First-principles data

Compound & Space group & Case & Theory & Remark & Result & experiment \\
\hline
CsCl-type MnPd & - & (111) plane strained biaxially by -3%, remaining dimensions unchanged & r2SCAN+SOC & not the ground state & calculated band gap 0.00 eV & unstrained MnPd (P4/mmm): band gap 0 eV (metallic, no gap) \\
Fe2MnPd & Fm-3m & under 20 GPa pressure & DFT-PBEsol & doubtful & volume 11.3 Å³/atom & - \\
TaMn2AlB4 & Pmmm & - & DFT (LDA) & - & calculated band gap 0.00 eV & - \\
LaScAl2O6 & P4/mmm & +0.75% shear, axes [100] and [001] & DFT-PBEsol & - & mean electron mass 0.70 m_e & - \\